Computed values

rearranged form of fluorinated α-Al2O3(1-102), with terminal F and bridging F, after replacing 0.8 O per nm² by 2 F each, surface area of 1.22 nm² per cell; r2SCAN+rVV10 (remark: a rebuilt layer, which a real surface needn't reach); avg. Bader partial charge prior to modification, surface Al binding 1 added F: 2.60 e; Q_Bader (mean, after modification) of surface Al bonded to 1 added F: 2.62 e; initial average length of the back bonds to fluorine and oxygen left intact by the modification, for surface aluminum that binds 1 of the introduced fluorine atoms: 1.877 angstrom; post-modification mean length of intact back-bonds to F and O at surface Al sites with 1 added F: 1.907 angstrom
CaF2 (Fm-3m), Hf migration by the interstitial mechanism, path: the lowest for long-range travel, charge +2; HSE06 (remark: a rival form or path lies close; not checked against measurements); migration volume (positive if pressure raises the barrier): 13.8 Å3
O-vacancy defect in an a-In-Ge-O film composition of In:Ge = 5:1 (atomic), 5-site average, 2 In + 1 Ge around O; HSE06 (remark: a learned potential made the glass; not checked against measurements); lowest single-hop migration barrier of the vacancy in charge state +2: 0.69 eV
Si at the Σ3 (111)[1-10] STGB in bcc W, interstitial solute, N/A = 2.87 nm⁻²; r2SCAN + Landauer transport (remark: this method missed its lab check on pure metals' clean boundaries; may not be converged); Δγ_GB (specific resistance change from the clean GB): -0.090 fΩ m²; RA product: 1.38 fΩ m²; average probability of electron reflection: 53.8 %; areal Landauer conductance: 0.3896 ×10¹⁵ S/m²
isolated slab with 6 metal-atom layers built from bulk P42/nmc ZrO2 in the (101) orientation, 3.6 × 3.6 × 5.2 Å indexing cell, bare, 1 Zr replaced by Ce per 45 Å² cell, dopants in the middle layers; r2SCAN+rVV10 (remark: not checked against measurements); average change in bond vectors upon doping, cation layer 1 counted inward from the surface, mean over both sides: 0.06 angstrom; average change in bond vectors upon doping, cation layer 2 counted inward from the surface, mean over both sides: 0.06 angstrom; average change in bond vectors upon doping, cation layer 3 counted inward from the surface, mean over both sides: 0.08 angstrom
Ni(iPr-dad)2 adsorbed on Al/Ni-terminated NiAl(110) precovered with 0.6 iPr-dad per nm², 1.64 nm² cell, iPr-dad: 1,4-diisopropyl-1,4-diazabutadiene; r2SCAN+rVV10//rev-vdW-DF2 (remark: the same calculation in rev-vdW-DF2 missed its lab check on clean surfaces); adsorbate binding energy (negative = attractive): -1.24 eV; shift in adsorption energy vs. the clean surface (positive if weaker): -0.01 eV
antipolar orthorhombic (Pbca) HfO2 co-doped with 3.12 cat.% Ca and 6.25 cat.% Ta, cell and ions relaxed to zero stress, single Hf29Ta2CaO64 SQS cell; LDA (remark: not checked against measurements); pseudocubic lattice parameter, shortest axis: 4.948 angstrom; intermediate pseudo-cubic cell parameter: 5.003 angstrom; largest of the three pseudocubic cell lengths: 5.176 angstrom
*SiH2N(CH3)2 decomposition to *N(CH3)2 + *SiH2 over the Ni/Si-terminated (010) facet of NiSi (lattice constants b < a < c); r2SCAN+rVV10//rev-vdW-DF2 (remark: the same calculation in rev-vdW-DF2 missed its lab check); barrier height from the adsorbed reactant to the transition state: 0.16 eV
monoclinic ZrO2 (P21/c), C on O's site next to Sc on Zr's site, charge 0, spin 1/2, on the O site with 3 Zr at a mean 2.09 Å, about C1 symmetry, nucleus: O with 3 Zr at 2.15 to 2.25 Å and 1 Sc at 2.21 Å, 2.66 Å from the atom with the most spin; PBEsol on HSE06 geometries (remark: this charge is never the stable one); isotropic ¹⁷O HFCC: -17.1 MHz; anisotropic ¹⁷O hyperfine coupling constant b (A∥ = a + 2b): -6.30 MHz; C_Q(¹⁷O): 0.79 MHz; N↑ − N↓ in the atom's Voronoi cell: 0.045 electrons
GeTe (R3m), polar rhombohedral structure, in biaxial tension in (11-20), equal strains in the plane, free along its normal; PBEsol; average in-plane true stress at 0.8% biaxial strain: 0.75 GPa; average in-plane true stress at 2% biaxial strain: 1.71 GPa; average in-plane true stress at 4% biaxial strain: 2.93 GPa; average in-plane true stress at 6% biaxial strain: 3.83 GPa
m-HfO2, Zr_Hf-Cu_i associate, charge 0, spin 1/2, about C1 symmetry, nucleus: Cu with 3 O at 1.95 to 2.19 Å, 1 Zr at 2.55 Å and 3 Hf at 2.63 to 2.74 Å, part of the defect, 2.55 Å from the atom with the most spin; HSE06 (remark: not checked against measurements; this charge is never the stable one); C_Q(⁶³Cu): -43.2 MHz; asymmetry of the EFG tensor: 0.13
clean AlN(10-10) surface, F atom (bonded to Al of the surface) of reacted BF3 (split into BF2 (on Al and N) and F (on Al)), adsorbate coverage of 1.08 per nm²; HSE06 ΔSCF on r2SCAN+rVV10 geometries (remark: not checked against measurements; other products may be lower); chemical shift ΔE_b of the fluorine 1s binding energy relative to fluorine bonded to boron in BF3 vapour: -5.72 eV
α-AlF3(01-12) (CN = 5 site), reaction Al* + PEt3(g) → Al(PEt3)* at a top Al atom (originally bonded to 5 F), surface area of 1.92 nm² per cell; r2SCAN+rVV10 (remark: not checked against measurements); ΔE_uptake of the ligand: -2.08 eV
the aqueous equilibrium [Pb(C2H4NO2)(H2O)3]⁺ + C2H4NO2⁻ ⇌ [Pb(C2H4NO2)2] + 3 H2O, ligand, in any protonation state: glycinate; DLPNO-CCSD(T)/CBS//B3LYP-D4 plus ωB97M-V/SMD solvation with no outer waters (remark: the same calculation in ωB97M-V/SMD missed its lab check; the method's mean absolute error on like measurements is 9.5 log units); log10 K_assoc at T = 25 °C: 11.2
gaseous Al(OiPr), name: isopropoxoaluminium; binary-encounter-Bethe (BEB) theory on G0W0 levels//ωB97X-D3(BJ) (remark: not checked against measurements); Maxwellian-averaged ionization rate coefficient at an electron temperature of 2 eV: 5.8e-16 m³/s; Maxwellian-averaged ionization rate coefficient at an electron temperature of 3 eV: 4e-15 m³/s; Maxwellian-averaged ionization rate coefficient at an electron temperature of 5 eV: 2.3e-14 m³/s; Maxwellian-averaged ionization rate coefficient at an electron temperature of 10 eV: 1.1e-13 m³/s
gaseous MoF6, name: molybdenum hexafluoride; binary-encounter-Bethe (BEB) theory on G0W0 levels//ωB97X-D3(BJ) (remark: not checked against measurements); Maxwellian-averaged ionization rate coefficient at an electron temperature of 2 eV: 1.8e-17 m³/s; Maxwellian-averaged ionization rate coefficient at an electron temperature of 3 eV: 3.7e-16 m³/s; Maxwellian-averaged ionization rate coefficient at an electron temperature of 5 eV: 4.8e-15 m³/s; Maxwellian-averaged ionization rate coefficient at an electron temperature of 10 eV: 4.1e-14 m³/s